Computed values

When Fe3N (P6_322) is calculated with PBE, the net spin moment is 1.55 μB per atom. As measured, it has a saturation moment per atom of 1.51 μB (average per Fe atom).

We ran PBE on Y3V8MnGe10 (Cm) and found that its maximum local spin moment is 2.590 Bohr magnetons.

When IrRh2Sn (I4/mmm) (+1.2% uniaxial strain along [001]) is calculated with LDA, the calculated band gap is 0.00 eV.

We ran LDA (VWN) on Ag2PdAl (P3m1) (at 2.5 GPa) and found that its D(E) averaged from about 0.2 eV below to about 0.2 eV above E_F is 0.323 states/eV per atom.